1. Al<sub>2</sub>B<sub>2</sub>P<sub>3</sub>As (P3m1, No. 156), [0001]–[11-20] shear strain: +1.5%: HISS computed energy gap 0.99 eV
2. Sn2HfGeN4 (Cm): r2SCAN meta-GGA static dielectric constant ε<sub>0</sub> 20.2
3. HfVPd2Si4 (P4/mmm, no. 123): PET-MAD-S 1.6 (machine-learned potential) elastic constant C<sub>44</sub> 61.72 GPa, ν (Hill average) 0.361, longitudinal sound velocity v<sub>l</sub> (polycrystalline) 5.305 km/s, isotropic aggregate V<sub>S</sub> 2.477 km/s, Debye temperature from elastic constants 343.5 K
4. Ni5Pd3Ag2 (C2): EAM (force field) average volume per atom 13.7 Å^3/atom
5. BaPdHgIn (R3m, No. 160): DFT (PBEsol) computed energy gap 0.00 eV
6. Eu<sub>2</sub>Ag<sub>2</sub>Al (Immm, No. 71): r2SCAN meta-GGA lowest optical phonon frequency at Γ (imaginary shown as negative) 72.18 1/cm
7. scheelite-type lutetium vanadate: r2SCAN meta-GGA lowest optical phonon frequency at Γ (imaginary shown as negative) 113.8 1/cm, relative permittivity ε<sub>r</sub> (electronic contribution, averaged over directions) 4.843, long-wavelength refractive index n<sub>∞</sub> averaged over polarisation directions 2.201, optical birefringence (extraordinary minus ordinary) -0.115
8. L-Mg<sub>2</sub>NF, external pressure of 20 GPa: HSE06 hybrid DFT computed lowest direct bandgap 4.301 eV
9. Cs2KInCl6 (R-3): HSE06 hybrid DFT Γ-point frequency of the computational cell's topmost phonon branch 279.7 1/cm
10. Cu2AgVTe4 (P-42m): DFT-LDA conduction-band effective mass 1.71 m_e
11. GeSiCSn (Cc, No. 9), external pressure of 5 GPa: B3PW91 computed lowest direct bandgap 0.905 eV
12. SrMgSbH (P3m1, No. 156): r2SCAN meta-GGA conduction-band effective mass 0.29 m_e
13. NbSi (Fm-3m): OFR2 (remark: doubtful: it includes the strain energy of another functional's geometry) relative total energy (Cmcm phase taken as zero) 346.0 meV atom⁻¹
14. Al<sub>4</sub>P<sub>3</sub>N (Pm-3m, No. 221): DFT (PBEsol) enthalpy of formation -0.24 eV/atom
15. MgTlO<sub>6</sub>I (P312, No. 149), external pressure of 16 GPa: MACE-MPA-0 (machine-learned potential) lowest optical phonon frequency at Γ (imaginary shown as negative) 81.69 1/cm
16. Li<sub>2</sub>O (dilithium oxide) (P4<sub>2</sub>/mnm, No. 136): HSEsol computed energy gap 5.06 eV; vs measured: Li2O (Fm-3m): band gap = 8.0 eV (single crystal)
17. Zr<sub>2</sub>S<sub>3</sub>Te (P3m1, No. 156): HSE06 hybrid DFT (remark: doubtful: it includes the strain energy of another functional's geometry) enthalpy of formation -1.55 eV/atom
18. NbV<sub>3</sub>CN<sub>3</sub> (P3m1, No. 156), same cell size and shape as NbW<sub>3</sub>CN<sub>3</sub>: DFT (PBEsol) computed energy gap 0.00 eV
19. VPd<sub>3</sub> (Pm-3m, No. 221): r²SCAN+rVV10 (remark: not the ground state) density of states within about 0.2 eV of the Fermi energy 1.195 states/eV per atom, mean magnitude of the group velocity on the Fermi surface 2.403 10⁵ m/s, near-E<sub>F</sub> spin polarization 79.45 %, largest single-site spin moment (m<sub>max</sub>) 1.630 Bohr magnetons
20. WTaNbAl<sub>9</sub> (Fmm2, No. 42): MACE-MPA-0 (machine-learned potential) lowest optical phonon frequency at Γ (imaginary shown as negative) 72.17 1/cm
21. Cu<sub>5</sub>Si (pentacopper silicide) (R32, No. 155): r2SCAN meta-GGA phonon-limited in-plane resistivity ρ<sub>ab</sub> at room temperature 8.006 micro-ohm cm, phonon resistivity ρ<sub>ph</sub> parallel to c at room temperature 7.364 micro-ohm cm, EPC constant λ 0.313, mean free path of electrons at room temperature 14.22 nm
22. hexagonal dilithium peroxide, [0001]–[11-20] shear strain: +3%: SevenNet-l3i5 (machine-learned potential) strain energy per atom 0.727 meV atom⁻¹, shear stress 0.929 GPa
23. Ag2InGaSeTe3 (P1), at 4 GPa: HSE06 hybrid DFT computed energy gap 1.30 eV
24. Sn2SiGe3 (Cm): DFT (PBEsol) density of states within about 0.2 eV of the Fermi energy 0.028 states/eV per atom, shear modulus (VRH average) 38.01 GPa, Hill Young's modulus E<sub>H</sub> 94.08 GPa, ν (Hill average) 0.238, empirically estimated Vickers hardness 5.739 GPa, longitudinal sound velocity v<sub>l</sub> (polycrystalline) 4.628 km/s